PBEsol on HSE06 geometries predicts that Bi on Si's site in α-quartz SiO2 in P3221 (charge 0, spin 1/2, about C1 symmetry, nucleus: Si with 4 O at 1.60 to 1.62 Å, 4.27 Å from the atom with the most spin) has a net spin within the atom's Voronoi cell of 0.005 electrons.
r2SCAN on a learned potential's geometries gives an additional B atom in a-TiN (averaged over structural models) (remark: a learned potential made the glass; too high, as those sites weren't relaxed in DFT) a median site energy of the other sites relative to the most stable site of 2.42 eV.
B2GP-PLYP-D3(BJ)//ωB97X-D3(BJ) predicts that the gas-phase dissociative ionization e⁻ + Y(NH2)(NEtMe)2 → Y(NEtMe)2 + NH2⁺ + 2 e⁻ (remark: not checked against measurements) has a thermodynamic energy threshold E<sub>thr</sub> at 0 K of 15.24 eV.
r2SCAN ΔSCF on r2SCAN+rVV10 geometries predicts that a C atom (in C8H21HfO4; bonded to 2 H, O and C; C-O 1.41 Å, C-C 1.52 Å; one of 3 alike) of reacted Hf(OEt)4 (turned into C8H21HfO4 (with H from the slab, on Ru)) on Ru(0001) with 1 ML of H in fcc sites (adsorbed at an areal density of 0.63/nm²) (remark: not checked against measurements; other products may be lower) has a core-level C 1s binding-energy shift (relative to C bonded to 2 H, O and C in gaseous Hf(OEt)4, after adding the adsorbate-free surface's work function) of -0.86 eV, an initial-state part of the C 1s shift (relative to C bonded to 2 H, O and C in gaseous Hf(OEt)4, after adding the adsorbate-free surface's work function) of 0.66 eV and a final-state (screening) part of the C 1s shift (relative to C bonded to 2 H, O and C in gaseous Hf(OEt)4, after adding the adsorbate-free surface's work function) of -1.52 eV.
r2SCAN on r2SCAN+rVV10 geometries gives a surface W atom (bonded to H and 10 W, and to C of the adsorbate; level with the adsorbate-free surface's top heavy atom) beside intact adsorbed butanal on pristine W(110) (adsorbed at an areal density of 0.88/nm²) a Bader atomic charge q(W) in the electronic ground state of 0.14 e and a Q<sub>Bader</sub> of W (final state, incl. core-hole charge) of -0.43 e.
DFT-r2SCAN predicts that C2/m β-Ga<sub>2</sub>O<sub>3</sub> with 4.17% Se-for-Ga substitution (1.6×10²¹ dopants per cm³) (neutral dopants periodically arranged on C<sub>s</sub> sites with 4-fold oxygen coordination, undoped lattice constants from r2SCAN, SOC omitted) (remark: not checked against measurements; another form is close in energy, and other methods may prefer it) has an Ω<sub>cell</sub> × rms electron–dopant matrix element M<sub>kk</sub>′ for k and k′ 0.67 Å⁻¹ apart at 1.21 eV from the band edge of 62 eV Å³.
DFT-r2SCAN predicts that gallium-site tantalum in cubic GaAs (most favourable atomic arrangement for each defect charge) has a diagonal component of the isotropic elastic dipole tensor, P<sub>11</sub> = P<sub>22</sub> = P<sub>33</sub> (charge state 0, positive for lattice expansion) of 3.6 eV.
transition-state theory on r2SCAN+rVV10 with RPBE's prefactor gives one Ag adatom at the A step of Ni(111), the step with a square microfacet (remark: this method missed its lab check on barriers) a hop frequency per pathway along the bottom of the step at 25 °C of 4.9e+08 s⁻¹, a hop frequency per pathway along the bottom of the step at 100 °C of 2.6e+09 s⁻¹, a hop frequency per pathway along the bottom of the step at 250 °C of 1.8e+10 s⁻¹ and a hop frequency per pathway along the bottom of the step at 400 °C of 5.1e+10 s⁻¹.
DFT-PBEsol predicts that platinum atoms randomly occupying nickel lattice sites in NiAl in Pm-3m, No. 221 (concentration 12% on the nickel sublattice, 6.1 per 100 sites overall) has a closest Pt···Pt contact of 2.89 Å, a smallest separation between any platinum atom and its nearest nickel neighbour of 2.81 Å, a smallest separation between any platinum atom and its nearest aluminum neighbour of 2.51 Å, a closest Ni···Ni contact of 2.79 Å, a smallest separation between any nickel atom and its nearest aluminum neighbour of 2.42 Å and a closest Al···Al contact of 2.71 Å.
B3LYP-D4/C-PCM predicts that the sixth intermediate in the aqueous cleavage of the Si-N bond of Si(OSiH3)(NH2)2-NHSiH3 (a cluster model of silicon oxynitride) by H3PO4 with H3O⁺ (3 further explicit waters, etchant at 1 mol/L, its parts already together, associative path; at this point: adduct) has a Si–N distance to the leaving group of 1.959 Å.
optB86b-vdW on r2SCAN geometries predicts that cobalt diffusion by exchange with a vacancy in RuSi in Pm-3m, No. 221 (Ru-site species + V_Ru pair, chemical-potential range cut off by elemental precipitation or spontaneous vacancies, stability against other compounds not imposed) (remark: the same calculation in r2SCAN missed its lab check; an upper bound; diffusion in real samples may be far faster) has a Q with thermal equilibrium vacancies (Ru-rich limit) of 4.70 eV and a Q with thermal equilibrium vacancies (Si-rich limit) of 4.10 eV.
LDA on r2SCAN+rVV10 geometries gives an M-phase (P21/c) ZrO<sub>2</sub> (001) film with 6 layers of metal ions and vacuum on both sides ((2×1) surface supercell, unpassivated, 2 Lu_Zr + 1 V_O per 54 Å², dopants in the central layers) (remark: not checked against measurements; the doped film is only metastable) a Lu incorporation energy from bixbyite Lu<sub>2</sub>O<sub>3</sub> with monoclinic ZrO<sub>2</sub> formed of 0.421 eV per Lu and a magnitude of the doping-induced change in the vacuum-level step of 0.08 eV.
rev-vdW-DF2 predicts that adsorbed Si<sub>2</sub>Cl<sub>6</sub> on the Si-terminated tetragonal-phase MoSi<sub>2</sub>(112) slab with a preadsorbed CO coverage of 8.1 nm⁻² (A = 1.24 nm²) (remark: the surface itself rearranges; the layer rearranges into a lower form than its reference; an adsorbed state may be short-lived; the layer has a lower arrangement that the search missed; may include a further rebuilding of the surface) has a r<sub>max</sub>(Cl–Si), adsorbate-internal bonds of 2.07 Å and an intra-adsorbate Si–Si bond length of 2.34 Å.
CCSD(T)//ωB97X-D3(BJ) gives gaseous AlMe2(CH2SiMe3) (name: dimethyl(trimethylsilylmethyl)aluminium) an ionization energy without geometry relaxation of 9.15 eV and an adiabatic ionisation potential (AIP) of 8.32 eV.
rev-vdW-DF2 predicts that an ordered monolayer of the sulfonic acid C10H5F17O3S (R-SO3H → RSO3* + H*, R = 1H,1H,2H,2H-perfluorodecyl, H* on a surface anion) on bare monoclinic HfO2(001) (2.53 molecules per nm², 2 per cell) (remark: this kind of calculation missed its lab check; such changes were mostly too negative; the surface may rebuild to a lower form; includes a rearrangement of the surface) has a change in work function after coating, taken as the vacuum-level step with band bending neglected of -0.54 eV.
PBEsol + Landauer transport predicts that fcc Ir Σ5 (310)[001] symmetric tilt grain boundary with Ta segregant (Ir-site substitution, solute areal density 1.07 nm⁻²) (remark: the same calculation in r2SCAN missed its lab check on pure metals' clean boundaries; may not be converged) has an added area-specific resistance vs. the undoped boundary of 0.052 fΩ m², a resistance–area product (RA) of 0.836 fΩ m², an average probability of electron reflection of 63.2 % and a Landauer conductance per unit area of 0.7563 ×10¹⁵ S/m².
LAK on r2SCAN geometries predicts that an O atom (bonded to 2 In and 2 Zn; 3.57 Å from the defect) at an O vacancy (charge +2; the missing O was bonded to 3 In and 1 Ga; nearest metals In at 2.2 Å, In at 2.3 Å, Ga at 2.4 Å, In at 2.5 Å and In at 3.3 Å) in In-Ga-Zn oxide (amorphous, 2:1:1 metal atomic ratio) (remark: such values missed their lab check; a learned potential made the glass) has a ¹⁷O NMR quadrupolar coupling parameter C_Q of 1.96 MHz.
HSE06 on r2SCAN geometries gives an O atom (bonded to 2 In, 1 Ga and 1 Zn; 2.94 Å from the defect) at interstitial H (charge +1; as a hydroxyl; nearest metals In at 2.5 Å, In at 2.6 Å, In at 2.7 Å, Ga at 2.7 Å and Zn at 3.0 Å) in In-Ga-Zn oxide (amorphous, 5:1:6 metal atomic ratio) (remark: such values missed their lab check; a learned potential made the glass; the sign means little, as η is near 1) a ¹⁷O NMR quadrupolar coupling parameter C_Q of 2.85 MHz.
DFT-HSE06 predicts that the beryllium–vacancy complex (Be<sub>B</sub>–V<sub>N</sub>) in cubic BN (charge -1, spin 1/2, about Cs symmetry, nucleus: N with 3 B at 1.52 to 1.53 Å and 1 Be at 1.70 Å, 4.06 Å from the atom with the most spin) has an isotropic part of the nitrogen-14 hyperfine tensor of 3.48 MHz, an axial part b of the ¹⁴N hyperfine interaction (A∥ = a<sub>iso</sub> + 2b) of 0.70 MHz, a ¹⁴N nuclear quadrupole coupling constant of -1.86 MHz, a quadrupolar asymmetry parameter η<sub>Q</sub> of 0.07, a net spin within the atom's Voronoi cell of 0.011 electrons and an integrated s spin density inside the atomic PAW sphere of 0.001 electrons.
HSE06 on r2SCAN geometries gives an O atom (bonded to 3 Ga; to 4 Ga without the defect; 3.40 Å from the defect) at interstitial H (charge -1; as a hydroxyl; nearest metals Ga at 2.3 Å, Ga at 2.8 Å, Ga at 2.8 Å, Ga at 2.8 Å and Ga at 3.2 Å) in amorphous In-Ga oxide (In:Ga = 1:5) (remark: such values missed their lab check; a learned potential made the glass; the structure isn't a minimum in HSE06; metals trap two of the electrons, and in HSE06 such forms are almost never as stable as charge +1) a ¹⁷O NMR quadrupolar coupling parameter C_Q of 5.37 MHz.
ωB97X-D3(BJ) predicts that the reactant complex of the gas-phase ligand exchange Cu(P(CH3)3)(acac) + AlCl3 → Cu(P(CH3)3)Cl + Al(acac)Cl2 (singlet; acac: acetylacetonate) has a r(Al–O) for the bond made in the reaction of 1.78 Å and an Al–O Mayer BO (bond made in the reaction) of 0.75.
DFT-HSE06 gives W on Hf's site next to a vacancy of Zr in HfZrO4 in Pc (polar orthorhombic phase, Hf and Zr in alternate (001) planes, charge -1, spin 1/2, about C1 symmetry, nucleus: Hf with 7 O at 2.01 to 2.29 Å, 2.12 Å from the atom with the most spin) (remark: this charge is never the stable one) a net spin within the atom's Voronoi cell of -0.010 electrons, an integrated s spin density inside the atomic PAW sphere of -0.001 electrons and a d contribution to the site's PAW-sphere spin magnetisation of -0.009 electrons.
r2SCAN with HSE06 band edges gives Au on Ga's site in GaAl7N8 in Cm (an ordered alloy) a lowest value of q among the stable charge states of -2 e.
optB88-vdW//rev-vdW-DF2 gives the reaction Co(iPr-dad)2* → Co(CH3CH(CH3)NCHCNCH(CH3)CH3)(iPr-dad)* + H* on Co/Si-terminated CoSi(100) precovered with 10.2 H per nm² (1.56 nm² cell, iPr-dad: 1,4-diisopropyl-1,4-diazabutadiene) (remark: the same calculation in rev-vdW-DF2 missed its lab check on clean surfaces' barriers; it binds differently on the clean surface) an E<sub>TS</sub>(covered) − E<sub>TS</sub>(clean), both relative to the gas phase of 1.55 eV.